Crystal	Case	Method	Remark	Result
gaseous B2Br4	name: diboron tetrabromide	binary-encounter-Bethe (BEB) theory on G0W0 levels//ωB97X-D3(BJ)	not checked against measurements	electron-impact ionization rate coefficient (Maxwellian electrons, kT = 2 eV) 5.6e-16 m³/s; electron-impact ionization rate coefficient (Maxwellian electrons, kT = 3 eV) 4.9e-15 m³/s; electron-impact ionization rate coefficient (Maxwellian electrons, kT = 5 eV) 3.2e-14 m³/s; electron-impact ionization rate coefficient (Maxwellian electrons, kT = 10 eV) 1.6e-13 m³/s
gaseous Ta(NEtMe)3	name: tris(ethylmethylamido)tantalum	binary-encounter-Bethe (BEB) theory on G0W0 levels//ωB97X-D3(BJ)	not checked against measurements	electron-impact ionization rate coefficient (Maxwellian electrons, kT = 2 eV) 6.2e-15 m³/s; electron-impact ionization rate coefficient (Maxwellian electrons, kT = 3 eV) 2.3e-14 m³/s; electron-impact ionization rate coefficient (Maxwellian electrons, kT = 5 eV) 9.1e-14 m³/s; electron-impact ionization rate coefficient (Maxwellian electrons, kT = 10 eV) 3.6e-13 m³/s
gaseous ZnEt(OSiMe3)	name: ethyl(trimethylsiloxo)zinc	binary-encounter-Bethe (BEB) theory on G0W0 levels//ωB97X-D3(BJ)	not checked against measurements	electron-impact ionization rate coefficient (Maxwellian electrons, kT = 2 eV) 4.6e-16 m³/s; electron-impact ionization rate coefficient (Maxwellian electrons, kT = 3 eV) 4.1e-15 m³/s; electron-impact ionization rate coefficient (Maxwellian electrons, kT = 5 eV) 2.9e-14 m³/s; electron-impact ionization rate coefficient (Maxwellian electrons, kT = 10 eV) 1.6e-13 m³/s
gaseous Al(allyl)	name: (allyl)aluminium	binary-encounter-Bethe (BEB) theory on G0W0 levels//ωB97X-D3(BJ)	not checked against measurements	electron-impact ionization rate coefficient (Maxwellian electrons, kT = 2 eV) 1e-15 m³/s; electron-impact ionization rate coefficient (Maxwellian electrons, kT = 3 eV) 5.7e-15 m³/s; electron-impact ionization rate coefficient (Maxwellian electrons, kT = 5 eV) 2.7e-14 m³/s; electron-impact ionization rate coefficient (Maxwellian electrons, kT = 10 eV) 1.1e-13 m³/s
gaseous Pt(CO)2(thf)	name: dicarbonyl(tetrahydrofuran)platinum	binary-encounter-Bethe (BEB) theory on Hartree-Fock orbitals with an ωB97M-V threshold	not checked against measurements	electron-impact ionization rate coefficient (Maxwellian electrons, kT = 2 eV) 5.7e-16 m³/s; electron-impact ionization rate coefficient (Maxwellian electrons, kT = 3 eV) 4.2e-15 m³/s; electron-impact ionization rate coefficient (Maxwellian electrons, kT = 5 eV) 2.6e-14 m³/s; electron-impact ionization rate coefficient (Maxwellian electrons, kT = 10 eV) 1.4e-13 m³/s
gaseous MoCl(PMe3)2	name: chlorobis(trimethylphosphine)molybdenum	binary-encounter-Bethe (BEB) theory on G0W0 levels//ωB97X-D3(BJ)	not checked against measurements	electron-impact ionization rate coefficient (Maxwellian electrons, kT = 2 eV) 4.1e-15 m³/s; electron-impact ionization rate coefficient (Maxwellian electrons, kT = 3 eV) 1.9e-14 m³/s; electron-impact ionization rate coefficient (Maxwellian electrons, kT = 5 eV) 8.3e-14 m³/s; electron-impact ionization rate coefficient (Maxwellian electrons, kT = 10 eV) 3.4e-13 m³/s
gaseous TiHCl	name: chlorohydridotitanium	binary-encounter-Bethe (BEB) theory on G0W0 levels//ωB97X-D3(BJ)	not checked against measurements	electron-impact ionization rate coefficient (Maxwellian electrons, kT = 2 eV) 3.9e-16 m³/s; electron-impact ionization rate coefficient (Maxwellian electrons, kT = 3 eV) 2.8e-15 m³/s; electron-impact ionization rate coefficient (Maxwellian electrons, kT = 5 eV) 1.6e-14 m³/s; electron-impact ionization rate coefficient (Maxwellian electrons, kT = 10 eV) 7.1e-14 m³/s
gaseous FeO(OH)	name: hydroxooxoiron	binary-encounter-Bethe (BEB) theory on G0W0 levels//ωB97X-D3(BJ)	not checked against measurements; a ground state's spin is unsure	electron-impact ionization rate coefficient (Maxwellian electrons, kT = 2 eV) 1.4e-16 m³/s; electron-impact ionization rate coefficient (Maxwellian electrons, kT = 3 eV) 1.2e-15 m³/s; electron-impact ionization rate coefficient (Maxwellian electrons, kT = 5 eV) 8.5e-15 m³/s; electron-impact ionization rate coefficient (Maxwellian electrons, kT = 10 eV) 4.6e-14 m³/s
gaseous Ru(CO)(CNMe)	name: carbonyl(methyl isocyanide)ruthenium	binary-encounter-Bethe (BEB) theory on G0W0 levels//ωB97X-D3(BJ)	not checked against measurements; a ground state's spin is unsure	electron-impact ionization rate coefficient (Maxwellian electrons, kT = 2 eV) 2e-15 m³/s; electron-impact ionization rate coefficient (Maxwellian electrons, kT = 3 eV) 9.3e-15 m³/s; electron-impact ionization rate coefficient (Maxwellian electrons, kT = 5 eV) 4e-14 m³/s; electron-impact ionization rate coefficient (Maxwellian electrons, kT = 10 eV) 1.6e-13 m³/s
gaseous Se(NEtMe)2	name: bis(ethylmethylamido)selenium	binary-encounter-Bethe (BEB) theory on Hartree-Fock orbitals with an ωB97M-V threshold	not checked against measurements	electron-impact ionization rate coefficient (Maxwellian electrons, kT = 2 eV) 8.7e-16 m³/s; electron-impact ionization rate coefficient (Maxwellian electrons, kT = 3 eV) 5.8e-15 m³/s; electron-impact ionization rate coefficient (Maxwellian electrons, kT = 5 eV) 3.4e-14 m³/s; electron-impact ionization rate coefficient (Maxwellian electrons, kT = 10 eV) 1.7e-13 m³/s
gaseous SiBr3	name: tribromosilyl radical	binary-encounter-Bethe (BEB) theory on G0W0 levels//ωB97X-D3(BJ)	not checked against measurements	electron-impact ionization rate coefficient (Maxwellian electrons, kT = 2 eV) 5.3e-16 m³/s; electron-impact ionization rate coefficient (Maxwellian electrons, kT = 3 eV) 4.3e-15 m³/s; electron-impact ionization rate coefficient (Maxwellian electrons, kT = 5 eV) 2.7e-14 m³/s; electron-impact ionization rate coefficient (Maxwellian electrons, kT = 10 eV) 1.3e-13 m³/s
gaseous MnO(OH)	name: hydroxooxomanganese	binary-encounter-Bethe (BEB) theory on G0W0 levels//ωB97X-D3(BJ)	not checked against measurements; spin-contaminated	electron-impact ionization rate coefficient (Maxwellian electrons, kT = 2 eV) 1.4e-16 m³/s; electron-impact ionization rate coefficient (Maxwellian electrons, kT = 3 eV) 1.3e-15 m³/s; electron-impact ionization rate coefficient (Maxwellian electrons, kT = 5 eV) 8.7e-15 m³/s; electron-impact ionization rate coefficient (Maxwellian electrons, kT = 10 eV) 4.6e-14 m³/s
gaseous Ni(PF3)3	name: tris(trifluorophosphine)nickel	binary-encounter-Bethe (BEB) theory on Hartree-Fock orbitals with an ωB97M-V threshold	not checked against measurements; its ionization threshold is unsure	electron-impact ionization rate coefficient (Maxwellian electrons, kT = 2 eV) 1.6e-16 m³/s; electron-impact ionization rate coefficient (Maxwellian electrons, kT = 3 eV) 1.3e-15 m³/s; electron-impact ionization rate coefficient (Maxwellian electrons, kT = 5 eV) 9.7e-15 m³/s
gaseous IrF2Cl	name: chlorodifluoroiridium	binary-encounter-Bethe (BEB) theory on G0W0 levels//ωB97X-D3(BJ)	not checked against measurements	electron-impact ionization rate coefficient (Maxwellian electrons, kT = 2 eV) 1.9e-16 m³/s; electron-impact ionization rate coefficient (Maxwellian electrons, kT = 3 eV) 1.8e-15 m³/s; electron-impact ionization rate coefficient (Maxwellian electrons, kT = 5 eV) 1.3e-14 m³/s; electron-impact ionization rate coefficient (Maxwellian electrons, kT = 10 eV) 7e-14 m³/s
gaseous RhClBr	name: bromochlororhodium	binary-encounter-Bethe (BEB) theory on Hartree-Fock orbitals with an ωB97M-V threshold	not checked against measurements	electron-impact ionization rate coefficient (Maxwellian electrons, kT = 2 eV) 2.9e-16 m³/s; electron-impact ionization rate coefficient (Maxwellian electrons, kT = 3 eV) 2.6e-15 m³/s
gaseous B(SMe)3	name: tris(methanethiolato)borane	binary-encounter-Bethe (BEB) theory on G0W0 levels//ωB97X-D3(BJ)	not checked against measurements	electron-impact ionization rate coefficient (Maxwellian electrons, kT = 2 eV) 9.4e-16 m³/s; electron-impact ionization rate coefficient (Maxwellian electrons, kT = 3 eV) 6.7e-15 m³/s; electron-impact ionization rate coefficient (Maxwellian electrons, kT = 5 eV) 3.9e-14 m³/s; electron-impact ionization rate coefficient (Maxwellian electrons, kT = 10 eV) 1.8e-13 m³/s
gaseous LaCl3(OH2)	name: aquatrichlorolanthanum	binary-encounter-Bethe (BEB) theory on G0W0 levels//ωB97X-D3(BJ)	not checked against measurements	electron-impact ionization rate coefficient (Maxwellian electrons, kT = 2 eV) 4.8e-16 m³/s; electron-impact ionization rate coefficient (Maxwellian electrons, kT = 3 eV) 4.3e-15 m³/s; electron-impact ionization rate coefficient (Maxwellian electrons, kT = 5 eV) 2.8e-14 m³/s; electron-impact ionization rate coefficient (Maxwellian electrons, kT = 10 eV) 1.4e-13 m³/s
gaseous SiF2Br2	name: dibromodifluorosilane	binary-encounter-Bethe (BEB) theory on G0W0 levels//ωB97X-D3(BJ)	not checked against measurements	electron-impact ionization rate coefficient (Maxwellian electrons, kT = 2 eV) 1.8e-16 m³/s; electron-impact ionization rate coefficient (Maxwellian electrons, kT = 3 eV) 1.9e-15 m³/s; electron-impact ionization rate coefficient (Maxwellian electrons, kT = 5 eV) 1.4e-14 m³/s; electron-impact ionization rate coefficient (Maxwellian electrons, kT = 10 eV) 7.8e-14 m³/s
gaseous Mo(NMe2)	name: (dimethylamido)molybdenum	binary-encounter-Bethe (BEB) theory on Hartree-Fock orbitals with an ωB97M-V threshold	not checked against measurements	electron-impact ionization rate coefficient (Maxwellian electrons, kT = 2 eV) 1.5e-15 m³/s; electron-impact ionization rate coefficient (Maxwellian electrons, kT = 3 eV) 7e-15 m³/s
gaseous HNCO	name: isocyanic acid	binary-encounter-Bethe (BEB) theory on G0W0 levels//ωB97X-D3(BJ)	not checked against measurements	electron-impact ionization rate coefficient (Maxwellian electrons, kT = 2 eV) 4.8e-17 m³/s; electron-impact ionization rate coefficient (Maxwellian electrons, kT = 3 eV) 5.2e-16 m³/s; electron-impact ionization rate coefficient (Maxwellian electrons, kT = 5 eV) 4.3e-15 m³/s; electron-impact ionization rate coefficient (Maxwellian electrons, kT = 10 eV) 2.7e-14 m³/s
gaseous BMe2(hfac)	name: (hexafluoroacetylacetonato)dimethylborane	binary-encounter-Bethe (BEB) theory on G0W0 levels//ωB97X-D3(BJ)	not checked against measurements	electron-impact ionization rate coefficient (Maxwellian electrons, kT = 2 eV) 2.3e-16 m³/s; electron-impact ionization rate coefficient (Maxwellian electrons, kT = 3 eV) 2.4e-15 m³/s; electron-impact ionization rate coefficient (Maxwellian electrons, kT = 5 eV) 2e-14 m³/s; electron-impact ionization rate coefficient (Maxwellian electrons, kT = 10 eV) 1.3e-13 m³/s
gaseous ZrCl3(hmds)	name: (bis(trimethylsilyl)amido)trichlorozirconium	binary-encounter-Bethe (BEB) theory on Hartree-Fock orbitals with an ωB97M-V threshold	not checked against measurements	electron-impact ionization rate coefficient (Maxwellian electrons, kT = 2 eV) 5.1e-16 m³/s; electron-impact ionization rate coefficient (Maxwellian electrons, kT = 3 eV) 5.2e-15 m³/s; electron-impact ionization rate coefficient (Maxwellian electrons, kT = 5 eV) 4.1e-14 m³/s; electron-impact ionization rate coefficient (Maxwellian electrons, kT = 10 eV) 2.4e-13 m³/s
gaseous GeH3(NH2)	name: aminogermane	binary-encounter-Bethe (BEB) theory on G0W0 levels//ωB97X-D3(BJ)	not checked against measurements	electron-impact ionization rate coefficient (Maxwellian electrons, kT = 2 eV) 1.8e-16 m³/s; electron-impact ionization rate coefficient (Maxwellian electrons, kT = 3 eV) 1.6e-15 m³/s; electron-impact ionization rate coefficient (Maxwellian electrons, kT = 5 eV) 1.1e-14 m³/s; electron-impact ionization rate coefficient (Maxwellian electrons, kT = 10 eV) 5.5e-14 m³/s
gaseous Cu(PMe3)	name: (trimethylphosphine)copper	binary-encounter-Bethe (BEB) theory on G0W0 levels//ωB97X-D3(BJ)	not checked against measurements	electron-impact ionization rate coefficient (Maxwellian electrons, kT = 2 eV) 3.3e-15 m³/s; electron-impact ionization rate coefficient (Maxwellian electrons, kT = 3 eV) 1.2e-14 m³/s; electron-impact ionization rate coefficient (Maxwellian electrons, kT = 5 eV) 4.2e-14 m³/s; electron-impact ionization rate coefficient (Maxwellian electrons, kT = 10 eV) 1.5e-13 m³/s
gaseous SnMe2(iPr)	name: isopropyldimethyltin	binary-encounter-Bethe (BEB) theory on G0W0 levels//ωB97X-D3(BJ)	not checked against measurements	electron-impact ionization rate coefficient (Maxwellian electrons, kT = 2 eV) 9.6e-16 m³/s; electron-impact ionization rate coefficient (Maxwellian electrons, kT = 3 eV) 6.1e-15 m³/s; electron-impact ionization rate coefficient (Maxwellian electrons, kT = 5 eV) 3.4e-14 m³/s; electron-impact ionization rate coefficient (Maxwellian electrons, kT = 10 eV) 1.6e-13 m³/s
gaseous Sc(iPr)Cl2	name: dichloro(isopropyl)scandium	binary-encounter-Bethe (BEB) theory on G0W0 levels//ωB97X-D3(BJ)	not checked against measurements	electron-impact ionization rate coefficient (Maxwellian electrons, kT = 2 eV) 5.1e-16 m³/s; electron-impact ionization rate coefficient (Maxwellian electrons, kT = 3 eV) 4.3e-15 m³/s; electron-impact ionization rate coefficient (Maxwellian electrons, kT = 5 eV) 2.8e-14 m³/s; electron-impact ionization rate coefficient (Maxwellian electrons, kT = 10 eV) 1.4e-13 m³/s
gaseous ZrHF	name: fluorohydridozirconium	binary-encounter-Bethe (BEB) theory on G0W0 levels//ωB97X-D3(BJ)	not checked against measurements	electron-impact ionization rate coefficient (Maxwellian electrons, kT = 2 eV) 9.6e-16 m³/s; electron-impact ionization rate coefficient (Maxwellian electrons, kT = 3 eV) 4.7e-15 m³/s; electron-impact ionization rate coefficient (Maxwellian electrons, kT = 5 eV) 2e-14 m³/s; electron-impact ionization rate coefficient (Maxwellian electrons, kT = 10 eV) 7.1e-14 m³/s
gaseous ZnCp2	name: bis(cyclopentadienyl)zinc	binary-encounter-Bethe (BEB) theory on G0W0 levels//ωB97X-D3(BJ)	not checked against measurements	electron-impact ionization rate coefficient (Maxwellian electrons, kT = 2 eV) 1.3e-15 m³/s; electron-impact ionization rate coefficient (Maxwellian electrons, kT = 3 eV) 8.2e-15 m³/s; electron-impact ionization rate coefficient (Maxwellian electrons, kT = 5 eV) 4.3e-14 m³/s; electron-impact ionization rate coefficient (Maxwellian electrons, kT = 10 eV) 2e-13 m³/s
gaseous AuMe3	name: trimethylgold	binary-encounter-Bethe (BEB) theory on G0W0 levels//ωB97X-D3(BJ)	not checked against measurements	electron-impact ionization rate coefficient (Maxwellian electrons, kT = 2 eV) 5.4e-16 m³/s; electron-impact ionization rate coefficient (Maxwellian electrons, kT = 3 eV) 4e-15 m³/s; electron-impact ionization rate coefficient (Maxwellian electrons, kT = 5 eV) 2.5e-14 m³/s; electron-impact ionization rate coefficient (Maxwellian electrons, kT = 10 eV) 1.2e-13 m³/s
gaseous NbF4Cl	name: chlorotetrafluoroniobium	binary-encounter-Bethe (BEB) theory on G0W0 levels//ωB97X-D3(BJ)	not checked against measurements	electron-impact ionization rate coefficient (Maxwellian electrons, kT = 2 eV) 5.1e-17 m³/s; electron-impact ionization rate coefficient (Maxwellian electrons, kT = 3 eV) 7.5e-16 m³/s; electron-impact ionization rate coefficient (Maxwellian electrons, kT = 5 eV) 7.6e-15 m³/s; electron-impact ionization rate coefficient (Maxwellian electrons, kT = 10 eV) 5.5e-14 m³/s
gaseous GaH3(AsH3)	name: (arsine)trihydridogallium	binary-encounter-Bethe (BEB) theory on G0W0 levels//ωB97X-D3(BJ)	not checked against measurements	electron-impact ionization rate coefficient (Maxwellian electrons, kT = 2 eV) 3e-16 m³/s; electron-impact ionization rate coefficient (Maxwellian electrons, kT = 3 eV) 2.5e-15 m³/s; electron-impact ionization rate coefficient (Maxwellian electrons, kT = 5 eV) 1.6e-14 m³/s; electron-impact ionization rate coefficient (Maxwellian electrons, kT = 10 eV) 7.7e-14 m³/s
gaseous AlH3(NH3)	name: amminetrihydridoaluminium	binary-encounter-Bethe (BEB) theory on G0W0 levels//ωB97X-D3(BJ)	not checked against measurements	electron-impact ionization rate coefficient (Maxwellian electrons, kT = 2 eV) 3.2e-16 m³/s; electron-impact ionization rate coefficient (Maxwellian electrons, kT = 3 eV) 2.4e-15 m³/s; electron-impact ionization rate coefficient (Maxwellian electrons, kT = 5 eV) 1.4e-14 m³/s; electron-impact ionization rate coefficient (Maxwellian electrons, kT = 10 eV) 6.6e-14 m³/s